According to optB88-vdW on rev-vdW-DF2 geometries, an ordered monolayer of the alcohol C10H5F17O (R-OH → RO* + ½ H2, R = 1H,1H,2H,2H-perfluorodecyl) on bare Rh(111) (3.22 molecules per nm², 2 per cell) (remark: not checked against measurements; noisy by about 0.05 eV) has a work function of the uncoated surface of 5.46 eV.